Simulation summary

crystal  symmetry  system  theory  lowest zone-center optical phonon frequency (negative if imaginary) [cm⁻¹]
Sb2Te3  R-3m, rhombohedral  -3% equibiaxial strain in (0001)  DFT (LDA)  51.92
TlLaAsCl  R3m, rhombohedral  -  PET-OMAD-S (machine-learned potential)  53.88